According to GGA-PBEsol, Si2N (P42/mnm) has a DOS within ~0.2 eV of EF of 0.289 states/eV per atom.